the aqueous oxidation of the Si-Si bond of SiHF2-SiH3 (a cluster model of silicon) by HO2⁻, 3 further explicit waters, etchant at 1 mol/L, multistep oxidation by ωB97M-V/C-PCM//B3LYP-D4 (remark: this method missed its lab check; the vibrations don't confirm a saddle) -> Gibbs energy of the third transition state relative to the separated reactants (Si-O forms and Si-O breaks, 25 °C) 7.5 kJ/mol
L21 Ni$_2$HfAl by DFT-PBEsol (remark: not checked against measurements) -> electron-phonon coupling constant λ 0.672, transport lambda from the Eliashberg transport spectral function, 2∫α²_trF(ω)/ω dω 0.739, logarithmic average phonon frequency ω$_{log}$ 10.3 meV
CNH$_2$* dissociation to NH$_2$* + C* on C49-TiSi$_2$(021) (Si termination, a < c < b setting) by optB88-vdW//rev-vdW-DF2 (remark: not checked against measurements) -> ΔE of reaction with adsorbates at infinite separation -1.64 eV
sapphire (Al$_2$O$_3$), interstitial Au atom by DD-RSH-CAM (remark: a lower state may be missing; the carriers may be the host's own; a further charge may be stable; this method missed its lab check) -> lower end of the stable charge-state range -1 e
NH$_3$ on unpassivated, bare Ir(111), molecular adsorption, coverage 0.98 nm⁻² by vdW-DF2 -> shortest bond from adsorbate N to surface Ir 2.24 Å
single Cu adatom on the Ta(110) surface alloy with 25 at.% Mg in the outermost layer by DFT-PBEsol (remark: not checked against measurements; the added element's arrangement is assumed) -> lowest hopping diffusion barrier 0.802 eV
In cluster with 4 atoms on Ru(0001), lowest-energy geometry found, no chemical reaction with the support by r2SCAN+rVV10 (remark: this method missed its lab check; a larger cell may hold a lower, longer shape; the program warned about an electronic state) -> −E$_{form}$ per atom of the adsorbed cluster, relative to isolated adatoms (positive = stable) 0.11 eV, energy cost of splitting off one atom as an isolated adatom 0.11 eV, mean adsorption energy per atom relative to free atoms (positive = exothermic) 3.63 eV, E$_{frag}$ (2 + 2 atoms, fragments adsorbed) 0.32 eV
CHCHCHCCH(ads) → CHCHCH(ads) + CHC(ads) on RhSi(011) with Si termination, MnP structure type, axes b < a < c by RPBE//rev-vdW-DF2 (remark: not checked against measurements) -> ΔE of reaction with adsorbates at infinite separation -0.01 eV
aqueous conversion of [Ti(C4H5NO4)(OH)2(H2O)] (distorted octahedral, singlet, ligand bound by 1 amine N and 2 carboxyl O) to [Ti(C4H5NO4)(OH)2] (square pyramidal, singlet, ligand bound by 1 amine N and 2 carboxyl O), balanced by liquid water; ligand, in any protonation state: iminodiacetate by PBE0-D3(BJ)/SMD//B3LYP-D4 with no outer waters (remark: not checked against measurements) -> Gibbs energy change under standard-state conditions at 25 °C 3.9 kJ/mol
ZrN (Fm-3m), chlorine atoms randomly occupying nitrogen lattice sites, N-site fraction 6%, overall site fraction 2.9/100 by DFT-PBEsol -> DOS at E$_F$ 0.34 states/(eV atom)
graphite(0001) surface, one impact of a neutral 5 eV Ar atom, polar angle of incidence 45°, impact parameters of 2.00 Å and 1.01 Å with respect to two first-layer C atoms, surface temperature 0 K, depth counted downward from the top host atom by r2SCAN molecular dynamics (remark: one trajectory, not a mean) -> distance from the impinging particle to its closest neighbor after 1.3 fs of simulation time 3.50 Å, distance from the impinging particle to its closest neighbor after 15.6 fs of simulation time 3.01 Å, distance from the impinging particle to its closest neighbor after 28.6 fs of simulation time 2.70 Å, distance from the impinging particle to its closest neighbor after 44.2 fs of simulation time 2.56 Å, distance from the impinging particle to its closest neighbor after 52 fs of simulation time 2.43 Å, distance from the impinging particle to its closest neighbor after 62.4 fs of simulation time 2.45 Å
the gas-phase dissociative ionization e⁻ + ZrCl3(NH2) → ZrCl3⁺ + NH2 + 2 e⁻ by B2GP-PLYP-D3(BJ)//ωB97X-D3(BJ) (remark: not checked against measurements) -> 0 K thermochemical threshold energy 12.10 eV
one Ti atom on a substrate-free 1T-PtS$_2$ single layer with an isolated S vacancy in the upper atomic plane of S, at the site where it settles coming from above by r2SCAN+rVV10 (remark: this method missed its lab check) -> height above the mid-plane of the sheet 1.19 Å
nitrided SiO2 on Si(001), Si dangling bond (backed by three Si) (charge 0; spin moment 1 μB; 1.4 Å into the Si from the interface; nearest its centre are Si at 0.0 Å, Si at 2.3 Å and Si at 2.3 Å) in a stack by PBEsol on HSE06 geometries (remark: atoms' shifts narrowly missed their lab check; one small model of the interface) -> initial-state contribution to the defect-induced Si 2p binding-energy shift ΔE$_B$, averaged over 3 atoms at a distance of 3.8 Å from the defect center 0.00 eV, initial-state Si 2p XPS shift produced by the defect at a single atomic site 3.9 Å from its center 0.01 eV, initial-state contribution to the defect-induced O 1s binding-energy shift ΔE$_B$, averaged over 2 atoms at a distance of 4.0 Å from the defect center -0.01 eV, initial-state Si 2p XPS shift produced by the defect at a single atomic site 4.0 Å from its center 0.00 eV, initial-state contribution to the defect-induced Si 2p binding-energy shift ΔE$_B$, averaged over 2 atoms at a distance of 4.1 Å from the defect center 0.00 eV
Si$_2$N$_2$O in non-crystalline form, one triplet O2 molecule by r2SCAN on r2SCAN+rVV10 geometries (remark: not checked against measurements; a learned potential made the glass; the search can miss sites where the gas takes an electron or reacts) -> ΔE$_{sol}$ (free gas → lowest-energy site, negative if exothermic, median over 5 cells) 0.29 eV
S at the Σ9 (221)[1-10] symmetric tilt grain boundary in fcc Rh, interstitial, 1.15 solute atoms per nm² by LAK + Landauer transport (remark: the same calculation in r2SCAN missed its lab check on pure metals' clean boundaries; may not be converged) -> increase in resistance-area product over the clean boundary 0.035 fΩ m², resistance-area product 0.432 fΩ m², R̄ 49.6 %, Landauer conductance per unit area 1.147 ×10¹⁵ S/m²
YRu$_4$Sn$_6$ (I-42m), DFT-r2SCAN optimised crystal structure by LAK -> ballistic conductance per unit area across the (001) plane 0.199 ×10¹⁵ S/m², ballistic conductance per unit area across the (100) plane 0.180 ×10¹⁵ S/m², ballistic conductance per unit area across the (110) plane 0.170 ×10¹⁵ S/m², ballistic conductance per unit area across the (101) plane 0.191 ×10¹⁵ S/m², ballistic conductance per unit area across the (111) plane 0.183 ×10¹⁵ S/m²
rutile-phase TiO$_2$ containing 2 Bi in place of Ti and 1 vacant O site per 8 formula units, most stable ordering identified (Cm), optimized at zero stress by DD-PBE0 on r2SCAN+rVV10 geometries (remark: not checked against measurements) -> theoretical bandgap energy 3.25 eV
IrAl (Pm-3m), freestanding (110) thin film (t = 1.06 nm), 5 atomic planes, ordered array of 7.9 O adatoms per nm² on the upper surface, at 300 K, current flow in the [001] direction by RPBE on rescaled r2SCAN geometries (remark: not checked against measurements) -> ballistic conductance per width G/W at -0.2 eV relative to the Fermi level 9.88 G₀/nm, ballistic conductance per width G/W at -0.1 eV relative to the Fermi level 10.0 G₀/nm, ballistic conductance per width G/W at +0.1 eV relative to the Fermi level 9.83 G₀/nm, ballistic conductance per width G/W at +0.2 eV relative to the Fermi level 9.52 G₀/nm
ferroelectric LiNbO$_3$, interstitial H atom by hybrid DFT (HSE06) (remark: a lower state may be missing; the host's gap is unsure; not checked against measurements) -> (0/+) CTL above the VBM 4.51 eV, (0/+) CTL below the CBM 0.72 eV
the reaction SiCl4* → SiCl3* + Cl* on W(110) by r2SCAN+rVV10//rev-vdW-DF2 (remark: not checked against measurements) -> ΔE of reaction with adsorbates at infinite separation -2.82 eV
pair of neutral Ne and Se atoms in vacuum, lowest-energy electronic state found by scalar-relativistic r2SCAN -> HOMO energy at 0.15 Å -4.17 eV, HOMO energy at 0.2 Å -4.09 eV, HOMO energy at 0.25 Å -3.61 eV, HOMO energy at 0.3 Å -4.04 eV, HOMO energy at 0.35 Å -4.95 eV, HOMO energy at 0.4 Å -6.15 eV
H$_3$PO$_4$-assisted hydrolysis of the Si–N bond in the silicon nitride cluster model Si(NH$_2$)F$_2$-NHSiH$_3$ in aqueous solution, 3 additional explicit water molecules, 1 M etchant, associative mechanism by ωB97M-V/SMD//B3LYP-D4 (remark: this method missed its lab check) -> relative Gibbs energy of the pre-reactive complex (25 °C, separated reactants as zero) 36.0 kJ/mol, G(TS1) − G(separated reactants) for Si–O formation at 25 °C 43.1 kJ/mol, Gibbs free energy of the first intermediate (adduct) relative to the separated reactants at 25 °C -16.9 kJ/mol, ΔG(separated reactants → transition state 2) for forming the Si–O bond at 25 °C 4.7 kJ/mol, relative Gibbs energy of the adduct INT2 (25 °C, separated reactants as zero) -16.1 kJ/mol, Gibbs free energy of TS3 (2 H transfers) relative to the separated reactants at 25 °C 1.7 kJ/mol
intermediate in the aqueous cleavage of the Si-Si bond of SiH(SiH3)F-SiH3 (a cluster model of silicon) by water, 3 further explicit waters, in pure water, associative path; at this point: adduct by ωB97M-V/SMD//B3LYP-D4 -> WBI(Si–Si_leaving) 0.95, IAO charge on the central Si atom 0.77 e, IAO charge on the leaving Si 0.33 e, Wiberg bond index of the newly formed Si–O bond 0.44
dissociation of gas-phase SiOI$_2$⁺ into SiI$_2$⁺ and O by ωB97M-V//ωB97X-D3(BJ) (remark: not checked against measurements) -> dissociation energy at 0 K 4.29 eV
clean Si(100)-p(2×2) with buckled dimers, surface Si atom (bonded to 2 Si, and to O of the adsorbate; 0.5 Å below the adsorbate-free surface's top heavy atom) beside reacted N2O (split into N2 (with no bond to the surface) and O (on Si)), at a coverage of 0.85/nm² by PBEsol ΔSCF on r2SCAN+rVV10 geometries (remark: other products may be lower; less sure, as electrons probably drifted into a level that the hole pulls down) -> Si 2p3/2 core ionization energy (relative to the vacuum level of the surface with no adsorbate, calibrated using one experimental peak) 105.38 eV, silicon 2p3/2 core-electron binding energy shift (ΔCEBE) from the same level in the substrate 1.04 eV
tetragonal (P42/nmc) HfO$_2$ with uncompensated O vacancies on 4.69% of the O sites, Hf$_{32}$O$_{61}$ supercell, cell shape and volume relaxed to zero stress by DFT-PBEsol (remark: not checked against measurements) -> pseudocubic short-axis length 5.035 Å, intermediate axis length of the pseudocubic unit cell 5.037 Å, longest pseudocubic lattice parameter 5.155 Å
anti-aligned bilayer SnS$_2$ under interlayer sliding (initial stacking AbC AcB, final stacking AbC BaC), under -2% biaxial strain, stacking listed bottom to top, anions in uppercase by DFT (LDA) (remark: the same calculation in r2SCAN+rVV10 missed its lab check) -> shear domain wall width (Frenkel-Kontorova model) 3.54 nm
amorphous InGaZnO$_4$ quenched at 3 K/ps, O atom (bonded to 3 In and 1 Ga; 2.95 Å from the defect) at an O vacancy (charge 0; the missing O was bonded to 2 In and 1 Zn; nearest metals Zn at 1.6 Å, In at 1.9 Å, In at 1.9 Å, Ga at 3.3 Å and Zn at 3.6 Å) by DFT (r2SCAN) (remark: such values missed their lab check; a learned potential made the glass) -> ¹⁷O quadrupole coupling constant (C_Q) 1.66 MHz, quadrupole asymmetry parameter η 0.82
Mg and Ta co-doped wurtzite GaN (25% and 12.5% of cation sites, respectively), fully relaxed, single Ga$_{30}$Mg$_{12}$Ta$_6$N$_{48}$ SQS by DFT (LDA) (remark: not checked against measurements) -> k$_t$^2 6.1 %
a-InGaZnO (In:Ga:Zn = 3:1:2), Ga atom (bonded to 4 O; 3.25 Å from the defect) at an O vacancy (charge 0; the missing O was bonded to 1 In, 1 Ga and 2 Zn; nearest metals Ga at 1.7 Å, Zn at 1.8 Å, Zn at 1.9 Å, In at 2.6 Å and Ga at 3.3 Å) by DFT (r2SCAN) (remark: not checked against measurements; a learned potential made the glass; with the core hole its sign may differ) -> initial-state ΔBE(Ga 1s) vs. the Ga mean in the defect-free film 0.11 eV, initial-state Ga 1s core-level binding energy shift relative to the same atom in the defect-free structure 0.17 eV
beta-Ga$_2$O$_3$, Mg-vacancy pair (Mg$_{\mathrm{Ga}}$–V$_{\mathrm{O}}$), charge 0, spin 1/2, on the O site with 3 Ga at a mean 1.91 Å and the Ga site with 6 O at a mean 2.00 Å, about C1 symmetry, nucleus: Ga with 3 O at 1.84 to 1.87 Å, with the most spin by PBEsol on HSE06 geometries (remark: this charge is never the stable one; the isotropic part lacks core polarization) -> gallium-69 contact hyperfine constant 2057 MHz, ⁶⁹Ga anisotropic hyperfine parameter b (A∥ = a + 2b) 63.6 MHz